Formula & Case & Theory & Remark & Share of the conduction band edge on Hf [%] & Spin splitting of the conduction band edge (minority minus majority) [eV] \\
\hline
Ga-site-doped GaAs (F-43m) with 6.9×10²⁰ Hf atoms per cm³ (3.12% of that sublattice) & periodic array of neutral dopants, at the undoped r2SCAN lattice, no spin-orbit coupling & r2SCAN meta-GGA & not checked against measurements; dopant states pin the Fermi level, so the carrier count is an estimate & 0.1 & 0.008 \\